{"formula": "K_i in amorphous La2Si2O7", "case": "net charge +1, mean of the cells", "xc": "RPA on r2SCAN's orbitals", "remark": "not checked against measurements; a learned potential made the glass; a lower path may be missing; from 1 of 2 cells", "change from r2SCAN in the barrier to migrate 10 Å from its lowest site [eV]": -0.01}